## MnFePt3Ni3 (P-4m2)
DFT-PBE results
computed band gap Eg: 0.00 eV

## orthorhombic WCoP (Pnma, No. 62), -1% uniaxial strain along [010]
DFT-r2SCAN results
computed band gap Eg: 0.00 eV

## monoclinic ordered Sn0.75Ge0.25O (Cm, No. 8), at 3 GPa
B3LYP results
computed band gap Eg: 2.48 eV

## orthorhombic Cr3LiO8 (Pnnm, No. 58), -1% uniaxial strain along [001]
r²SCAN0 results
remark: not the ground state
computed band gap Eg: 3.98 eV